Calculated properties

With HSE06, we obtain for Au on Si's site in diamond cubic Si in Fd-3m (charge +1, spin 1, about Cs symmetry, nucleus: Si with 4 Si at 2.35 to 2.36 Å, 5.95 Å from the atom with the most spin, mean of 2 alike) (remark: the ground state is unsure; the isotropic part lacks core polarization) a principal ²⁹Si hyperfine value (smallest in size) of -5.61 MHz, a principal ²⁹Si hyperfine value (middle in size) of -5.76 MHz and a principal ²⁹Si hyperfine value (largest in size) of -11.9 MHz.

With HSE06, we obtain for Si_C in 4H-silicon carbide (4H polytype, charge +1, spin 1/2, on the quasi-cubic site of C, about C1 symmetry, nucleus: Si with 4 C at 1.88 to 1.91 Å, 4.8 Å from the atom with the most spin) (remark: rough, as it's sensitive to the k-mesh; the isotropic part lacks core polarization) a principal ²⁹Si hyperfine value (smallest in size) of 1.85 MHz, a principal ²⁹Si hyperfine value (middle in size) of 14.0 MHz and a principal ²⁹Si hyperfine value (largest in size) of 14.7 MHz.